Computed values

Calculations on the reaction O-H* + HfCp2Cl2 → O-Hf(C5H5)Cl2* + CpH (HfCp2Cl2 = dichlorobis(cyclopentadienyl)hafnium) at a full inhibitor layer of acetylacetone (enol) (bound by Hacac + OH* → C5H7O2* + H2O; 3.3 per nm²) on a-HfO₂ (6.7 OH/nm²) (at a gas pressure of 10 Pa, in a 1.19 nm² simulation cell) with transition-state theory on r2SCAN+rVV10 (remark: not checked against measurements; from a constrained structure, not a true saddle; one patch of a glass that a learned potential made; with estimated vibrations) yield a log10 of the forward prefactor in s⁻¹ at 250 °C, with the adsorbed state as the initial state of 11.6 and a log10 of the rate constant from the adsorbed state in s⁻¹ at 250 °C of -26.3.

With DD-r2SCAN, we obtain for substitutional rhenium on the zirconium site in m-ZrO₂ (spin magnetic moments of 2 and 1 μB in charge states -1 and -2, respectively, metastable in charge state -2) (remark: one charge is never the lowest (negative U); a lower electronic state was found; such values missed their lab check) an E_rel (q = -1, from the q = -2 geometry) of 1.52 eV, a Huang–Rhys factor S for relaxation in charge state -1 from the geometry of charge state -2 of 52, an effective phonon energy at charge -1, -1/-2 configuration coordinate of 25 meV, an E_rel (q = -2, from the q = -1 geometry) of 0.72 eV, a Huang–Rhys factor S for relaxation in charge state -2 from the geometry of charge state -1 of 28 and an effective phonon energy at charge -2, -1/-2 configuration coordinate of 18 meV.

With BEEF-vdW on rescaled rev-vdW-DF2 geometries, we obtain for ruthenium incorporated at one Si lattice site 1.4 Å beneath the NiSi₂(111) surface (Si-terminated) (remark: the same calculation in rev-vdW-DF2 missed its lab check on pure metals) a substitution energy of Ru for Si relative to bulk Ru and bulk Si of 0.55 eV and a segregation energy relative to the equivalent site 4.6 Å below the surface (negative if this site is favored) of 0.58 eV.

With r2SCAN-D4//ωB97X-D3(BJ), we obtain for the gas-phase dissociative electron attachment e⁻ + Rh(MeCp)(C4H6) → Rh(C4H6)⁻ + MeCp (ligand: butadiene) (remark: not checked against measurements; a ground state's spin is unsure) a thermochemical threshold Eth(0 K) of 3.83 eV.

With HSE06, we obtain for substitutional yttrium on the titanium site in anatase TiO₂ (No. 141) (lowest-energy configuration for each charge state) (remark: an unsure charge correction; not checked against measurements) a ΔEf (q = -1, EF = E_VBM) at a hydrostatic volume change ΔV/V0 = +1.5% of -291 meV, a formation enthalpy change of the defect in charge state -1 with +2% equibiaxial strain in the (001) plane, Fermi energy at the valence-band edge of -329 meV and a change in defect formation energy at +1% strain under uniaxial stress along [100], charge state -1, Fermi level at the VBM of -63 meV.

With transition-state theory on optB88-vdW//r2SCAN+rVV10 (no better than guessing on published processes), we obtain for the initial uptake of bis(ethylcyclopentadienyl)ruthenium after the inhibitor 3-hexyne (100 Pa; a layer with a one-molecule gap in each cell wherever it stays) on clean (0001) surface of ruthenium in comparison with amorphous Ta₂O₅ bearing 4.7 OH per square nanometer (under 10 Pa of precursor) (remark: r2SCAN+rVV10 missed its lab check on sticking probabilities; first steps on ideal surfaces, not a film's selectivity; one patch of a glass that a learned potential made; the slab has a lower form; this approach missed its lab check on selectivity; uptake on Ru(0001) is rough) a log10[uptake rate on Ru(0001) / uptake rate on Ta₂O₅] at 350 °C of 0.2.

With HSE06-D3(BJ)//r2SCAN+rVV10, we obtain for the reaction N-H* + ZrCp(NMe2)3 → N-Zr(C5H5)(NMe2)2* + HNMe2 (first ligand exchange) on AlN(10-10), with one NH2 on each top Al and one H on each top N (0.93 nm² cell) (remark: r2SCAN+rVV10 missed its lab check on barriers; includes a rearrangement after desorption) an overall kinetic barrier for reaction and desorption (largest cumulative climb between any state and a later one) of 0.96 eV.

Calculations on the open step along [1-100] on the (0001) surface of Co (P63/mmc) (unreconstructed, one layer high, from the vicinal (1 1 -2 10) surface with terraces 6.1 Å wide, mean of two alternating steps) with PBEsol (remark: such dipoles came out smaller than the few measured ones) yield an electric dipole moment of one repeat length of step (positive for work function change ΔΦ < 0) of 0.385 D.

Calculations on electron-impact cracking of POF gas to PO⁺ + F + 2e⁻ with PBE0-D3(BJ)//ωB97X-D3(BJ) (remark: not checked against measurements) yield a thermochemical threshold Eth(0 K) of 14.09 eV.

With optB88-vdW//r2SCAN+rVV10, we obtain for the reaction Hf(NMe2)4 → C8H23HfN4* + H* (by C-H scission; Hf(NMe2)4 = tetrakis(dimethylamido)hafnium) at a full inhibitor layer of 1-octanethiol (bound by OctSH → C8H17S* + ½ H2; 6.1 per nm²), less one molecule per cell, on Cu (111), bare (supercell area of 1.48 nm²) (remark: not checked against measurements; from a constrained structure, not a true saddle) an ETS − E(separated reactants) of 4.02 eV and a surface reaction barrier starting from the adsorbed state of 4.85 eV.

Calculations on an O atom (neighbours Ga at 1.86 Å (which has 4 O), Ga at 1.93 Å (5 O), In at 2.04 Å (5 O); 2.59 Å from the defect) at interstitial H (charge 0; as unbonded H; nearest metals Ga at 2.2 Å, Ga at 2.9 Å, Ga at 3.0 Å, Ga at 3.1 Å and Ga at 3.1 Å) in amorphous In-Ga oxide (In:Ga = 1:5) with r²SCAN (remark: a learned potential made the glass; this form is never the stable one in HSE06) yield a ¹⁷O isotropic hyperfine coupling constant of -7.5 MHz, a ¹⁷O hyperfine tensor eigenvalue closest to zero of -0.7 MHz, a principal ¹⁷O hyperfine coupling constant of intermediate magnitude of -1.0 MHz and a principal ¹⁷O HFCC (largest in magnitude) of -20.9 MHz.

Calculations on an isolated neutral Ti–Hg atom pair (lowest-energy state found, with respect to the isolated atoms) with scalar-relativistic CCSD(T) (remark: not checked against measurements) yield an interaction energy at a separation of 1.8 Å of 8.193 eV, an interaction energy at a separation of 2 Å of 4.007 eV, an interaction energy at a separation of 2.2 Å of 2.006 eV, an interaction energy at a separation of 2.4 Å of 1.110 eV and an interaction energy at a separation of 2.6 Å of 0.441 eV.

With RPBE, we obtain for fluorite-type In₂Au (remark: not checked against measurements) a ballistic conductance per unit area across the (001) plane of 0.597 ×10¹⁵ S/m², a ballistic conductance per unit area across the (110) plane of 0.623 ×10¹⁵ S/m², a ballistic conductance per unit area across the (111) plane of 0.643 ×10¹⁵ S/m² and a ballistic conductance per area, mean over all planes of 0.622 ×10¹⁵ S/m².

With r2SCAN-D4/SMD//B3LYP-D4, we obtain for the oxidative attack of the HO₂⁻ ion in water on the Si–Si bond of SiH(OH)-Si at a (100)-type edge of the hydrogen-terminated Si10 cage model of silicon (3 extra explicit H2O, [etchant] = 1 M, multistep oxidation pathway) (remark: this method missed its lab check) a ΔGRC relative to isolated reactants (T = 25 °C) of -21.6 kJ/mol, a Gibbs free energy of the first transition state (Si-O bond formation) relative to the separated reactants at 25 °C of 17.8 kJ/mol, a G(adduct intermediate) − G(separated reactants) at 25 °C of -0.7 kJ/mol, a relative Gibbs energy of TS2 at 25 °C (forming Si-O, breaking Si-Si and O-O, transferring H, separated reactants = 0) of -18.6 kJ/mol and a product-complex free energy at 25 °C, referenced to the free reactants of -507.0 kJ/mol.

Calculations on the gas-phase dissociation SnCl2(thf) → SnCl(thf) + Cl (thf: tetrahydrofuran) with r2SCAN-D4//ωB97X-D3(BJ) (remark: not checked against measurements) yield a BDE at 0 K of 4.16 eV.

Calculations on Al interstitial in a-NbN (largest-void insertion with ionic relaxation, mean of the per-site values) with PBEsol on r2SCAN geometries (remark: not checked against measurements; a learned potential made the glass; the glass settled further at some sites) yield a solution energy relative to bulk Al of -0.30 eV.

With r²SCAN, we obtain for an O atom (bonded to 4 In; 3.11 Å from the defect) at interstitial H (charge +1; as a hydroxyl; nearest metals Zn at 2.2 Å, Ga at 2.5 Å, In at 2.6 Å, In at 2.9 Å and In at 2.9 Å) in a-In–Ga–Zn–O with cation ratio In:Ga:Zn = 3:1:2 (remark: not checked against measurements; a learned potential made the glass; without the cell's charged background, about 0.2 eV higher per unit of positive charge; with the core hole its sign may differ) an O 1s binding energy shift without final-state effects, relative to the O average in the defect-free film of 0.07 eV and an O 1s binding energy shift in the initial-state approximation, relative to the same atom without the defect of 0.16 eV.

With r²SCAN, we obtain for wurtzite AlN with B on 8.33% of the cation sites, with the dopants filling whole columns along c (stress-free, Al44B4N48 cell) (remark: not checked against measurements) a unit-cell dimension a of 3.066 Å and a c lattice parameter of 4.904 Å.

Calculations on In-doped SiGe (F-43m, 7.3×10²⁰ cm⁻³, 3.12% of Si sites substituted) (neutral dopants arranged periodically in an ordered alloy, fixed undoped r2SCAN cell, without spin-orbit interaction) with TASK on r2SCAN geometries (remark: the same calculation in HSE06 missed its lab check) yield a m*h,opt of 0.303 m_e and a bare plasma energy of 1.83 eV.

Calculations on an interstitial La impurity in a-Si:H with hydrogen concentration of 10 at.% (charge state q = +1, electron chemical potential at midgap, average over the cells' most stable sites) with HSE06 on r2SCAN geometries (remark: not checked against measurements; a learned potential made the glass; the glass settled further in some cells) yield a dissolution energy with respect to a free La atom of -5.84 eV.

Calculations on the gas-phase ion-pair formation e⁻ + Si(NMe2)(OMe) → Si(OMe)⁺ + NMe2⁻ + e⁻ with B2GP-PLYP-D3(BJ)//ωB97X-D3(BJ) (remark: not checked against measurements) yield a thermochemical threshold Eth(0 K) of 9.64 eV.

Calculations on an interstitial N2 molecule in amorphous In-Ga-Zn oxide (In:Ga:Zn = 1:3:2) (at a site beside a void where it rests at charge 0 as an N2 molecule, with N bonded to no metal, and N bonded to no metal, Fermi level at the conduction band minimum, against N2 gas) with DD-PBE0 (remark: a learned potential made the glass; not checked against measurements; without dispersion; one site in one model) yield a formation energy of the defect in the 0 charge state of 1.50 eV.

Calculations on gaseous Mn(MeCp)(CO)2 (name: dicarbonyl(methylcyclopentadienyl)manganese) with r2SCAN-D4//ωB97X-D3(BJ) (remark: a ground state's spin is unsure) yield a first adiabatic ionization energy of 7.01 eV.

Calculations on the silicon nitride wet-etch step in which water, aided by NH₃, cleaves the Si-N bond of the model cluster SiF₃-N(SiH₃)₂ in aqueous solution (explicit solvation by 3 further H2O, 1 mol dm⁻³ etchant, by an associative mechanism) with r2SCAN-D4/SMD//B3LYP-D4 (remark: this method missed its lab check; no saddle was found, so a constrained structure stands in for it) yield a Gibbs free energy of the first transition state (Si-O bond formation) relative to the separated reactants at 25 °C of 30.9 kJ/mol.

With CCSD(T)//PBE0-D3(BJ), we obtain for the gas-phase reaction Mo(CO)5(NMe3) → Mo(CO)5 + NMe3 a bond dissociation enthalpy at 298 K of 140.6 kJ/mol.

With HSE06 on r2SCAN geometries, we obtain for an O atom (bonded to 2 In and 1 Ga; 3.00 Å from the defect) at an O vacancy holding one H (charge +1; as H on metal; the missing O was bonded to 1 In and 2 Ga; nearest metals In at 1.9 Å, Ga at 2.4 Å, Ga at 2.7 Å, Zn at 3.2 Å and Zn at 3.3 Å) in a-In–Ga–Zn–O with cation ratio In:Ga:Zn = 2:1:1 (remark: such values missed their lab check; a learned potential made the glass) a NQCC C_Q for ¹⁷O of 6.27 MHz.

Calculations on TaI₅ on hydroxylated α-cristobalite SiO₂(101) with 4.9 Q3 silanols per nm² (non-dissociative adsorption, θ = 0.61 nm⁻²) with r2SCAN+rVV10 yield a shortest interfacial Ta-O bond, adsorbate Ta to substrate O of 2.30 Å, a shortest hydrogen bond donated by surface O-H groups, H···I distance of 2.62 Å and a largest change in iodine-tantalum bond length on adsorption of 0.124 Å.

Calculations on the aqueous oxidation of the Si-Si bond of SiH2(OH)-SiH2PH2 (a cluster model of phosphorus-doped silicon) by H2O2 (3 extra explicit H2O, [etchant] = 1 M, multistep oxidation pathway) with DLPNO-CCSD(T)/CBS//B3LYP-D4 plus ωB97M-V/SMD solvation (remark: this method missed its lab check; in ωB97M-V/SMD it lies below a neighboring minimum, so is no barrier from that side) yield a G(TS1) − G(separated reactants) for Si–O bond formation with H transfer at 25 °C of 85.5 kJ/mol.

With HSE06-D3(BJ)//r2SCAN+rVV10, we obtain for the reaction O-H* + SiMe3(NMe2) → O-SiMe3* + HNMe2 (first ligand exchange) on GaN(0001), with OH on three in four of the top Ga atoms and H2O on the rest (1.05 nm² cell) (remark: r2SCAN+rVV10 missed its lab check on barriers; a lower path may exist; the polar slab has an unscreened field) a barrier height referenced to the adsorbed state of 1.36 eV, a saddle-point energy relative to the separated reactants of 0.69 eV, an Eb,rev referenced to the adsorbed products of 1.67 eV and an overall kinetic barrier for reaction and desorption (largest cumulative climb between any state and a later one) of 1.36 eV.

With r2SCAN+rVV10, we obtain for the reaction Zn* + F* + CH3OH(g) → Zn(OCH3)* + HF(g) at a top Zn atom (originally bonded to 5 F) on ZnF₂(110) slab (cell area 1.65 nm²) (remark: not checked against measurements) a ΔE of ligand uptake of 0.03 eV.

With scalar-relativistic r2SCAN, we obtain for an isolated neutral He–Ir atom pair (lowest electronic state found, interaction energy divided by the bare nuclear Coulomb repulsion) (remark: not checked against measurements; lacks spin-orbit coupling, which matters here) a screening function χ at an internuclear separation of 0.6 Å of 0.0381, a screening function χ at an internuclear separation of 0.7 Å of 0.0255, a screening function χ at an internuclear separation of 0.8 Å of 0.0171, a screening function χ at an internuclear separation of 0.9 Å of 0.0114, a screening function χ at an internuclear separation of 1 Å of 0.00737 and a screening function χ at an internuclear separation of 1.1 Å of 0.00468.

With CCSD(T)//ωB97X-D3(BJ), we obtain for the gas-phase dissociative electron attachment e⁻ + HC3N → C2H + CN⁻ (parent molecule: cyanoacetylene) (remark: not checked against measurements) a thermochemical threshold Eth(0 K) of 2.63 eV.